First-principles data

Si2CN4 in Aea2, K on Si's site by r2SCAN → nearest-neighbour K–N distance, charge state +3 2.68 angstrom, K off-site displacement, q = +3 3.93 angstrom, nearest-neighbour K–N distance, charge state +1 2.72 angstrom, K off-site displacement, q = +1 2.65 angstrom, nearest-neighbour K–N distance, charge state -1 2.56 angstrom, K off-site displacement, q = -1 1.67 angstrom
an N dangling bond (backed by two Ga and one Al) near the interface of Si3N4 on the polar faces of Al0.25Ga0.75N, 0.9 Å into the Al0.25Ga0.75N from interface 2, the N face, (000-1), of Al0.25Ga0.75N against Si3N4, total charge +1, reaction: N-H + H on an anion → bare N + H2 by HISS (remark: one path at one site in one model; not checked against measurements) → initial-state energy relative to an isolated neutral dangling bond, gas-phase H$_2$ and a hole at the valence-band maximum of Al$_{0.25}$Ga$_{0.75}$N -6.68 eV